Calculated properties

According to PBEsol, the (010) surface of MnBiS2Cl [Pnma] (5.7 Å film) (remark: not the ground state) has a surface energy of 0.60 J/m².
At the PBEsol level, the (11-20) surface plane of MgCd2Se2Te [P3m1, no. 156] (6.6 Å film) shows a surface energy of 0.36 J/m².
According to PET-OMat-S (machine-learned potential), the (11-20) surface plane of MgZn2N2 [P-3m1, no. 164] (9.9 Å film) has a surface energy of 1.34 J/m².
At the LDA level, the (010) surface plane of Hf2NiGe2 [C2/m, no. 12] (5.9 Å film) (remark: doubtful: it includes the strain energy of another functional's geometry) shows a surface energy of 2.55 J/m².
At the r2SCAN+SOC level, the (10-10) surface plane of beta-niobium subcarbide (15.6 Å film) (remark: doubtful: it includes the strain energy of another functional's geometry) shows a surface energy of 3.09 J/m².
According to PBEsol, the (001) surface of SrPS4 [P-1] (14.9 Å film) has a surface energy of 0.22 J/m².
At the HSE06 level, the (101) surface of MgGa2Te4 [I-42m] (21.4 Å film) shows a surface energy of 0.29 J/m².
According to r2SCAN, the (010) surface plane of MgY3Ir2RhZn2 [Amm2, no. 38] (6.2 Å film) has a surface energy of 1.57 J/m².
According to MACE-MPA-0 (machine-learned potential), the (010) surface plane of CaLaCuTe3 [P21/m, no. 11] (8.6 Å film) has a surface energy of 0.51 J/m².
At the r2SCAN+SOC level, the (11-20) surface plane of BaYPd2Ga2 [P-3m1, no. 164] (6.8 Å film) (remark: doubtful: it includes the strain energy of another functional's geometry) shows a surface energy of 1.02 J/m².
At the vdW-DF3-opt1 level, the (110) surface plane of InGeI3 [Cmcm, no. 63] (8.3 Å film) (remark: doubtful: it includes the strain energy of another functional's geometry) shows a surface energy of 0.24 J/m².
According to SevenNet-0 (machine-learned potential), the (100) surface plane of ordered Mg0.5Zn0.5O [Pmmn, no. 59] (7.5 Å film) has a surface energy of 1.78 J/m².